{"compound": "otherwise H-covered Si(110)", "system": "band of the symmetric C-H stretch of CH3 bonded to Si (one mode per cell) at the reacting site before the step SiH2CH3* → SiH* + CH4(g) (at two bonded surface atoms (Si-SiH2CH3 and Si-H)), 1.3 nm² cell", "method": "r2SCAN+rVV10", "remark": "not checked against measurements; this method's intensities are noisy on Si and Ge, and weak ones by twofold or more", "infrared intensity (per cell, field normal to the surface) [km/mol]": 4.2}
{"compound": "otherwise bare Si(001)-2×1 surface with rebonded SB-type steps", "system": "reaction H* + H* → H2(g) (recombinative desorption) at two neighbouring rebonded atoms at a step's foot (Si-H and Ge-H), 4.73 nm² surface cell", "method": "rev-vdW-DF2//r2SCAN+rVV10", "remark": "r2SCAN+rVV10 missed its lab check on barriers; a structure isn't fully relaxed; the steps were kept buckled, though a level form with spins is lower in some methods", "activation barrier [eV]": 1.58, "reverse barrier (from the adsorbed products) [eV]": 0.21}
{"compound": "interfacial B in the Mo(110)/N-TaN(0001) coincidence interface (N-terminated TaN, WC structure type)", "system": "one solute per 1.05 nm² of interface, lattice-matched at 15:14 surface cells with a 0.4° twist, mismatch strain of 1.4% and -0.7% taken up by TaN", "method": "r2SCAN meta-GGA", "remark": "this method missed its lab check; an idealized interface, with no sites tried inside the TaN; the fracture surfaces are metastable", "Rice-Wang change in the work of separation per solute atom (negative if embrittling) (solute on the Mo fracture surface) [eV]": -0.76, "change in the work of separation per area (solute on the Mo fracture surface) [J/m²]": -0.12}
{"compound": "interstitial fluorine in amorphous indium gallium zinc oxide (In:Ga:Zn = 2:3:1)", "system": "fluoride site in the -1 state, F–cation distances 1.98 Å (Ga) and 2.19 Å (In), EF at the CB edge, ref. ½F₂", "method": "DD-PBE0", "remark": "a learned potential made the glass; not checked against measurements; one site in one model", "formation energy (charge -1) [eV]": -3.77}
{"compound": "(1̄11)-oriented monoclinic ZrO₂ after surface hydroxylation (4.5 × 10¹⁴ OH/cm² in bridging sites)", "system": "surface Zr atom (bonded to 6 O, and to O of the adsorbate; 1.5 Å below the adsorbate-free surface's top heavy atom) beside intact adsorbed acetic acid, 0.75 nm⁻² coverage", "method": "r2SCAN ΔSCF on r2SCAN+rVV10 geometries", "remark": "its lab check passed, but had no case like this; at best metastable, as a reacted form is lower; a bond of the surface opens; less sure for a transition metal in a compound", "core-level Zr 3d5/2 binding-energy shift (relative to the substrate's own line) [eV]": 0.10, "initial-state part of the Zr 3d5/2 shift (relative to the substrate's own line) [eV]": 0.00, "final-state (screening) part of the Zr 3d5/2 shift (relative to the substrate's own line) [eV]": 0.10}
{"compound": "cyclo-CCHCH(O)CHCHCH adsorbed on Mo(321)", "method": "optB88-vdW//rev-vdW-DF2", "remark": "the same calculation in rev-vdW-DF2 missed its lab check", "formation energy (against H2O(g), CH4(g) and H2(g)) [eV]": 4.46}
{"compound": "amorphous Ga-Zn oxide (Ga:Zn = 1:2)", "method": "r2SCAN meta-GGA", "remark": "a learned potential made the glass", "electronic dielectric constant": 3.76, "density [g/cm³]": 5.14}
{"compound": "pseudomorphic W film on Ag(111)", "method": "RPBE", "remark": "the same calculation in r2SCAN+rVV10 missed its lab check on wetting", "energy per atom to add monolayer 1 from the unstrained bulk metal (negative if it wets) [eV]": 2.33, "energy per atom to add monolayer 2 from the unstrained bulk metal [eV]": -0.31, "energy per atom to add monolayer 3 from the unstrained bulk metal [eV]": 0.56, "change in surface energy from the first monolayer, against the bulk metal [J/m²]": 4.86, "binding energy per atom of the first monolayer against free atoms (positive if bound) [eV]": 5.33, "energy per atom to bury the first monolayer under the substrate's top layer [eV]": -0.58}